Calculated properties

HfV2O7 (space group Pa-3) by r2SCAN+U with independent particles and r2SCAN+U's gap, at 589 nm -> Δn at 589 nm (for hν < direct Eg) 0.000, refractive index at 589 nm (for photon energies below the direct gap) 2.19
La2MgTiO6 (space group #14) by r2SCAN with independent particles and HSE06's gap, at 589 nm -> Δn at 589 nm (for hν < direct Eg) 0.027, refractive index at 589 nm (for photon energies below the direct gap) 2.15